Q: What does MACE-MPA-0 (machine-learned potential) give for P on the Se site (next to 3 Cd and 1 Zn) in Zn₅Cd₃S₅Se₃ in Pm, monoclinic (1 in every 6 substituted)?
A: The substitution energy is 1.26 eV.

Q: What does HSE06 give for the (100) surface of Mg8Bi in I4/mmm (14.6 Å film)?
A: The density of states within about 0.2 eV of the Fermi level is 0.351 states/eV per atom.

Q: What does v2-sregTM give for the (100) surface of Zr2RuGe2 in P4/mbm (16.1 Å film)?
A: The work function is 4.02 eV.

Q: What does MACE-MPA-0 (machine-learned potential) give for the Al₅Pd₄Co(110) surface in P4/mmm, tetragonal (6.3 Å thick layer)?
A: The surface energy is 1.29 J/m².

Q: What does r2SCAN give for Li on the Cd site in Hg₂CdSTe₂ in Cm, monoclinic (1 in every 6 substituted)?
A: The lattice constant a is 7.719 Å, the lattice constant b is 13.33 Å, the lattice constant c is 7.337 Å, the mean distance from the doped site to its 4 nearest neighbours is 2.624 Å and the change in volume per atom is -1.257 %.

Q: What does TASK give for a neutral Br-on-Cl antisite defect (site 4 of 6) in FrBrCl₃ in P1, triclinic (calculated in a cell of 30 atoms)?
A: The computed widest gap near the Fermi level is 2.989 eV and the computed gap between filled and empty levels is 2.989 eV.

Task: estimate the rVV10 result for a sheet of SrS2O6 in R3 (4 layers) (remark: doubtful).
Answer: electron affinity 3.03 eV

Task: estimate the PET-OMAD-S (machine-learned potential) result for Al₆Ag₃CuSc₂ in P-6m2, hexagonal.
Answer: shear modulus (Hill average) 54.56 GPa, Young's modulus (Hill average) 138.0 GPa, highest zone-centre vibration of the computed cell 476.0 cm⁻¹, Poisson's ratio (Hill average) 0.265, longitudinal speed of sound in a polycrystal 5.740 km/s and transverse speed of sound in a polycrystal 3.245 km/s

Q: What does PBEsol give for a neutral Ag-on-Al antisite (site 3 of 3) in YAg7Al5 in C2 (26-atom cell, from the pure elements)?
A: The defect formation energy is 0.32 eV.

Task: estimate the HSE06+D3(BJ) result for the neutral Br vacancy (1-fold site) in NbOBr₃ in P-42₁m, tetragonal (40-atom supercell, referenced to the pure elements) (remark: doubtful: it includes the strain energy of another functional's geometry).
Answer: defect formation energy 2.32 eV

Q: What does LDA give for Br on the S site (site 1 of 2) in Sc₄SeS₃ in Cmmm, orthorhombic (1 in every 12 substituted) (remark: doubtful: it includes the strain energy of another functional's geometry)?
A: The substitution energy is 2.66 eV.

Q: What does HSE06 give for RuFe₅Ti₃Ge₃ in Imm2, orthorhombic?
A: The energy of formation is -0.22 eV per atom.

Q: What does r²SCAN+rVV10 give for the W₈V(110) surface in I4/mmm, tetragonal (6.6 Å thick layer)?
A: The surface energy is 3.94 J/m².

Task: estimate the r2SCAN result for Na₄RbCsAsP in C2, monoclinic.
Answer: volume 31.8 Å³ per atom

Q: What does MACE-MPA-0+D3(BJ) (machine-learned potential) give for GaIn₄As₄Sb in Cm, monoclinic?
A: The elastic Debye temperature is 210.0 K.

Q: What does PBEsol give for Sr₄O₃ in P-43m, cubic?
A: The shear modulus (Hill average) is 13.98 GPa, the Young's modulus (Hill average) is 37.91 GPa, the elastic constant C11 is 52.90 GPa, the elastic constant C12 is 39.30 GPa, the elastic constant C44 is 22.55 GPa and the Poisson's ratio (Hill average) is 0.356.